r2SCAN predicts that W at the Σ5 (001) twist grain boundary in bcc Mo (substituting on the most open Mo site, one solute atom per 0.99 nm²) (remark: this method missed its lab check) has an energy of the segregated solute minus that of the solute on a substitutional site in bulk Mo of 0.12 eV. RPBE gives Mg at the Mo(110)/TiN(111) coincidence interface with Ti-terminated TiN (A = 0.98 nm² per solute, coincidence lattice of 14:13 surface meshes, azimuthal rotation 0.8°, TiN strained by 0.2% and -2.7%) (remark: the same calculation in r2SCAN missed its lab check; an idealized interface, with no sites tried inside the TiN) a Rice-Wang ΔW$_{sep}$ per solute, solute retained on the cleaved TiN surface (< 0 embrittling) of -1.01 eV. HSE06 (relaxed in HSE06) gives the F-for-O substitution in amorphous In-Zn oxide with 2 In to every 1 Zn (at an O site with original Zn–O bonds of 1.96 and 2.04 Å and In–O bonds of 2.13 and 2.20 Å) (remark: a learned potential made the glass; not checked against measurements; one site in one model) an energy of the oxygen vacancy filling reaction with half a molecule of F$_{2}$ (defect charge 0 unfilled and +1 filled, Fermi level at the conduction band minimum, negative if favoured) of -4.51 eV. r2SCAN+rVV10 gives a free-standing HfO$_{2}$ slab (parent phase: polar orthorhombic Pca21, orientation: (001), cation layers: 4) (polar direction c, 26 Å² surface cell with 1 H⁺ attached to the negative face and 1 OH⁻ to the positive face) (remark: not checked against measurements) a cation sublattice layer spacing L1–L2 (L1 at the positive face of the polarization P) of 2.414 Å, a cation sublattice layer spacing L2–L3 (L1 at the positive face of the polarization P) of 2.520 Å and a cation sublattice layer spacing L3–L4 (L1 at the positive face of the polarization P) of 2.475 Å. RPBE//rev-vdW-DF2 gives AlClI$_{2}$ on Al/Ir-terminated IrAl(110) (remark: the same calculation in rev-vdW-DF2 missed its lab check) an adsorbate binding energy (negative = attractive) of -1.98 eV and a ΔE$_{form}$ (ref. Al(s), HCl(g), HI(g), H$_{2}$(g)) of -4.72 eV. r2SCAN+rVV10 gives HF adsorbed on α-quartz SiO$_{2}$(0001) with 9.7 × 10¹⁴ geminal silanols per cm² (adsorbed without dissociation, 0.70/nm²) (remark: this method missed its lab check) an electronic adsorption energy ΔE$_{ads}$, exothermic negative of -0.58 eV. r2SCAN gives an H atom (neighbours Zn at 1.64 Å (which has 3 O), In at 2.10 Å (4 O); nearest O at 2.50 and 2.54 Å) with the most spin in its sphere at an O vacancy holding two H (charge +1; as two H on metals; the missing O was bonded to 1 In and 3 Zn; nearest metals Zn at 1.7 Å, In at 1.9 Å, Zn at 2.2 Å, Zn at 2.7 Å and In at 3.2 Å) in amorphous In-Zn-O with In:Zn = 1:2 (remark: a learned potential made the glass; this form is never the stable one in HSE06) a s-channel spin population in the atom's projector augmented-wave sphere of 0.132 electrons. DD-r2SCAN predicts that Vac$_{\mathrm{Si}}$–Vac$_{\mathrm{N}}$ in sinoite (Si$_{2}$N$_{2}$O) (most stable geometry for each charge state) (remark: the supercell may bias an open shell's anisotropy; not checked against measurements) has a lowest principal value of the defect elastic dipole, q = +1, Fermi energy at the valence-band maximum (expansion positive) of -45.4 eV, a second-largest principal value of the elastic dipole tensor P$_{ij}$ at q = +1 with the Fermi level at the valence band edge (positive sign for expansion) of -6.8 eV and a P$_{1}$ in the +1 charge state for E$_{F}$ = E$_{v}$ (elastic dipole principal values ordered P$_{1}$ ≥ P$_{2}$ ≥ P$_{3}$, positive for dilatation of the crystal) of 3.8 eV. optB88-vdW on rev-vdW-DF2 geometries predicts that an ordered monolayer of the phosphonic acid C6H7O3P (R-PO(OH)2 → RPO3H* + H*, R = phenyl, H* on a surface anion) on bare monoclinic WO3(001) (1.84 molecules per nm², 1 per cell) (remark: not checked against measurements; protons moved, so the layer isn't quite the equation's product) has a ΔE$_{rxn}$ per molecule (vs uncoated surface + gas, negative if favourable) of -2.44 eV. harmonic transition-state theory on r2SCAN+rVV10//rev-vdW-DF2 predicts that CH$_{2}$CH(CH)O* → CHCH(CH)O* + H* on Ir(211) (remark: the same calculation in rev-vdW-DF2 missed its lab check on barriers) has a log10 of the forward rate coefficient in s⁻¹ at 200 °C of 9.5, a log10 of the forward rate coefficient in s⁻¹ at 300 °C of 10.2, a log10 of the forward rate coefficient in s⁻¹ at 400 °C of 10.7 and a log10 of the reverse reaction rate per site in s⁻¹ at unit coverages and 300 °C of 4.8. r2SCAN + transition-state theory with r2SCAN vibrations gives Pt2Si in I4/mmm (0.2 at.% excess Si) (remark: this method missed its lab check on diffusion in compounds; a lower path may exist) an E$_{a}$(Si, ⊥ c, 300 °C) for net transport, non-tracer of 0.74 eV, a log10[D_Si (cm² s⁻¹)] for net mass transport, not tracer diffusion, at 100 °C, ⊥ c of -16.2, a log10[D_Si (cm² s⁻¹)] for net mass transport, not tracer diffusion, at 300 °C, ⊥ c of -12.6, a log10[D_Si (cm² s⁻¹)] for net mass transport, not tracer diffusion, at 400 °C, ⊥ c of -11.7, a pre-exponential factor of the net-transport (non-tracer) diffusion coefficient of Si in the basal plane of 7e-07 cm²/s and an activation volume for net-transport (non-tracer) diffusion of Si in the basal plane of 0.43 atomic volumes. r2SCAN gives Ni at the Ru(0001)/TiN(111) coincidence interface with Ti-terminated TiN (on the most open Ru position, 1 solute per 1.01 nm², 16:13 surface-cell ratio, 13.9° in-plane rotation, TiN under 0.3% and 0.3% strain) (remark: not checked against measurements; an idealized interface, with no sites tried inside the TiN) an energy of the segregated solute minus that of the solute on a substitutional site in bulk Ru of -0.30 eV.